Si substituting for Al at the coincidence θ-CuAl2–TaN interface (Al-terminated CuAl2(001), N-terminated WC-type TaN(0001)), substituting on the most open Al site, one solute atom per 1.08 nm², matched at 3:15 surface cells, rotated by 15°, TaN strained by 0.1% and -3.7% by r²SCAN (remark: not checked against measurements; an idealized interface, with no sites tried inside the TaN) -> segregation energy from a substitutional site in bulk CuAl2 (negative if bound) 0.07 eV
Zr_Cu substitutional defect at the Σ5 (310)[001] symmetric tilt GB in CuAl2 (θ), substituting for Cu 1.2 Å from the boundary plane, one solute atom per 0.91 nm² by r²SCAN (remark: not checked against measurements; may depend strongly on the coverage; it has split into two defects; the solute relaxes over 1 Å off that site) -> segregation energy from a substitutional site in bulk CuAl2 (negative if bound) -1.57 eV